Ga5AlP4As2 (space group Cm, monoclinic), (010) surface, 11.7 Å film by optB88-vdW => ionization energy 5.36 eV
ordered In0.5Al0.5Te (space group R3m, rhombohedral), (11-20) surface, 6.1 Å film by HSE06 (remark: doubtful: this k-mesh is coarse for a metal) => ionization energy 4.84 eV